Simulation summary

1. KAm2F8 in C2/m: r2SCAN theoretical band-gap energy 0.00 eV
2. Sc2CeRb3Se6 in C2/m: r2SCAN+rVV10 mean Bader charge on rubidium atoms 0.78 e, mean Bader charge on cerium atoms 1.80 e, mean Bader charge on scandium atoms 1.83 e, mean Bader charge on selenium atoms -1.30 e
3. C17H11BCl2F2N2O2 in P-1: r2SCAN+rVV10 average QTAIM atomic volume of F 16.1 Å^3
4. SrBaBr2F2 in P4mm: r2SCAN theoretical direct band gap 5.42 eV